First-principles data

## Pb8S5Se3 (#12), ordered C2/m structure with 46% unlike-atom pairs
SOGGA11 results
remark: doubtful: it includes the strain energy of another functional's geometry
configurational energy relative to the ordered Cm structure containing 42% unlike pairs: -1.254 meV/atom

## Ga5NPAs3 (#1), ordered Cm structure with 37% unlike-atom pairs
r2SCAN results
configurational energy relative to the ordered Cm structure containing 42% unlike pairs: 4.214 meV/atom

## AlGa2B2As5 (#1)
revPBE0 results
remark: doubtful: it includes the strain energy of another functional's geometry
configurational energy relative to the ordered Cm structure containing 42% unlike pairs: -2.451 meV/atom

## Si3GeC4 (Cm), Cm order with 38% unlike pairs
HSE06 results
configurational energy relative to the ordered Cm structure containing 42% unlike pairs: -2.489 meV/atom

## Be2ZnCd2SSe4 (Cm), Cm order with 67% unlike pairs
PET-MAD-S 1.6 (machine-learned potential) results
configurational energy relative to the ordered Cm structure containing 42% unlike pairs: -5.434 meV/atom

## MgZn3Se4 (Pm)
PBEsol results
configurational energy relative to the ordered Cm structure containing 42% unlike pairs: -1.090 meV/atom

## MoW2Se3STe2 (#1), ordered P1 structure with 38% unlike-atom pairs
LDA results
remark: doubtful: it includes the strain energy of another functional's geometry
configurational energy relative to the ordered Cm structure containing 42% unlike pairs: -5.404 meV/atom